Simulation summary

Calculations on the reaction O-H* + SiMe3(NMe2) → O-SiMe3* + HNMe2 (SiMe3(NMe2) = (dimethylamino)trimethylsilane) on amorphous SiO$_2$ surface with an OH density of 4.1 nm⁻² (1.45 nm² cell) with r2SCAN+rVV10 (remark: this method missed its lab check on barriers; one patch of a glass that a learned potential made; the saddle may be that of another motion; the slab has a lower form) yield an activation barrier relative to the adsorbed state of 0.54 eV and a ΔE‡ relative to the separated reactants of -0.54 eV.